formula, theory, remark, result
the reaction CH3C(CH3)N* + O* → CH3C(CH2)N* + OH* on Ni(111), harmonic transition-state theory on r2SCAN+rVV10//rev-vdW-DF2, the same calculation in rev-vdW-DF2 missed its lab check on barriers, "log10 of the forward rate coefficient in s⁻¹ per surface site at 200 °C, for unit coverages of the reactants 3.7; log10 of the forward rate coefficient in s⁻¹ per surface site at 300 °C, for unit coverages of the reactants 5.3; log10 of the forward rate coefficient in s⁻¹ per surface site at 400 °C, for unit coverages of the reactants 6.4; log10 of the reverse rate constant in s⁻¹ at 300 °C, per site at unit coverages 7.1"
AlF3* → AlF2* + F* on Mo(321), harmonic transition-state theory on optB88-vdW//rev-vdW-DF2, the same calculation in rev-vdW-DF2 missed its lab check on barriers, "log10 kf(200 °C) in s⁻¹ 9.3; log10 kf(300 °C) in s⁻¹ 9.9; log10 kf(400 °C) in s⁻¹ 10.4; log10 of the reverse rate constant in s⁻¹ at 300 °C, per site at unit coverages 8.3; log10 of the reactive uptake coefficient per gas-surface collision at T = 300 °C 0.0"
reaction TiCpCl3* + H* → TiCl3* + CpH* on Si-terminated TiSi(210) (axes b < c < a), harmonic transition-state theory on optB88-vdW//rev-vdW-DF2, "the same calculation in rev-vdW-DF2 missed its lab check on barriers; the saddle is only one stage's, and another may be higher; a lower path, on which other bonds change too, may exist; a much lower path may exist; DFT didn't follow the whole path", "log10 of the forward rate coefficient in s⁻¹ per surface site at 200 °C, for unit coverages of the reactants -0.9; log10 of the forward rate coefficient in s⁻¹ per surface site at 300 °C, for unit coverages of the reactants 1.5; log10 of the forward rate coefficient in s⁻¹ per surface site at 400 °C, for unit coverages of the reactants 3.3; log10 of the reverse rate constant in s⁻¹ at 300 °C, per site at unit coverages 6.0"
PH2* → PH* + H* on the Al-terminated θ-CuAl2(001) surface, harmonic transition-state theory on optB88-vdW//rev-vdW-DF2, the same calculation in rev-vdW-DF2 missed its lab check on barriers, "log10 kf(200 °C) in s⁻¹ 8.9; log10 kf(300 °C) in s⁻¹ 9.6; log10 kf(400 °C) in s⁻¹ 10.1; log10 of the reverse rate constant in s⁻¹ at 300 °C, per site at unit coverages 5.0"